First-principles data

We ran vdW-DF2 on tricarbonyl(1,3-cyclohexadiene)ruthenium adsorbed on bare W(110) (associative (non-dissociative) adsorption at 0.88 nm⁻²) (remark: at best metastable, as a reacted form is lower in r2SCAN+rVV10) and found that its length of the shortest adsorbate-to-surface C-W bond is 2.19 angstrom.